DFT results

Q: What does DD-r2SCAN give for Cu on Ti's site in anatase TiO2 (I41/amd) (net spin 3 μB at charge 0 and 2 μB at charge -1) (remark: the same atoms are lower as another defect; such values missed their lab check)?
A: The effective phonon energy ħΩ in charge state 0, along the 0/-1 configuration coordinate is 37 meV, the reorganization energy in charge state -1, from the optimized geometry of charge state 0 is 1.13 eV, the Huang-Rhys parameter for charge state -1, from the relaxed geometry of charge state 0 is 25, the effective phonon energy ħΩ in charge state -1, along the 0/-1 configuration coordinate is 39 meV and the 0 K emission peak width (FWHM) for capture of a CBM electron by the 0 charge state is 0.52 eV.

Task: estimate the HSE06 result for a nearest-neighbor O_i–H_i pair in monoclinic HfO2 (No. 14) (total magnetic moment 1 μB for q = +2 and 0 μB for q = +1, metastable configuration at q = +1) (remark: the pair isn't bound at some charges; one vibration describes it poorly; one charge is only metastable; such values missed their lab check).
Answer: effective phonon energy ħΩ in charge state +2, along the +2/+1 configuration coordinate 24 meV, Huang-Rhys parameter for charge state +1, from the relaxed geometry of charge state +2 50, effective phonon energy ħΩ in charge state +1, along the +2/+1 configuration coordinate 30 meV and 0 K emission peak width (FWHM) for capture of a CBM electron by the +2 charge state 0.40 eV

Task: estimate the DD-r2SCAN result for O on N's site next to interstitial O in β-Si3N4 (P63/m) (on the N site with 3 Si neighbours at a mean 1.73 Å, net spin 1 μB at charge 0 and 0 μB at charge -1) (remark: such values missed their lab check).
Answer: effective phonon energy ħΩ in charge state 0, along the 0/-1 configuration coordinate 42 meV, reorganization energy in charge state -1, from the optimized geometry of charge state 0 1.41 eV, Huang-Rhys parameter for charge state -1, from the relaxed geometry of charge state 0 31, effective phonon energy ħΩ in charge state -1, along the 0/-1 configuration coordinate 41 meV and 0 K emission peak width (FWHM) for capture of a CBM electron by the 0 charge state 0.54 eV

Q: What does DD-r2SCAN give for Al on Sn's site in rutile SnO2 (P42/mnm) (net spin 2 μB at charge +1 and 1 μB at charge 0) (remark: such values missed their lab check)?
A: The effective phonon energy ħΩ in charge state +1, along the +1/0 configuration coordinate is 29 meV, the reorganization energy in charge state 0, from the optimized geometry of charge state +1 is 1.34 eV, the Huang-Rhys parameter for charge state 0, from the relaxed geometry of charge state +1 is 37, the effective phonon energy ħΩ in charge state 0, along the +1/0 configuration coordinate is 32 meV and the 0 K emission peak width (FWHM) for capture of a CBM electron by the +1 charge state is 0.50 eV.

Task: estimate the DD-r2SCAN result for the point defect Mg_Zr in monoclinic ZrO2 (N↑ − N↓ equivalent to 1 μB at q = -1 and 0 μB at q = -2) (remark: one charge is never the lowest (negative U); such values missed their lab check).
Answer: effective phonon energy ħΩ in charge state -1, along the -1/-2 configuration coordinate 38 meV, reorganization energy in charge state -2, from the optimized geometry of charge state -1 1.48 eV, Huang-Rhys parameter for charge state -2, from the relaxed geometry of charge state -1 32, effective phonon energy ħΩ in charge state -2, along the -1/-2 configuration coordinate 42 meV and 0 K emission peak width (FWHM) for capture of a CBM electron by the -1 charge state 0.61 eV